Within DFT (PBEsol), C$_{3}$NbTaW$_{2}$ (Cm) is found to have an average distance between W and its 3 nearest neighbours of 2.138 Å.